| compound | space group | theory | result |
|---|---|---|---|
| Ba3SrRu2O9 | C2/c | r²SCAN | net magnetic moment μ 0.00 μB per atom |
| K2Pt3SnSe6 | P-3m1 | r2SCAN+rVV10 | calculated bandgap energy 1.59 eV |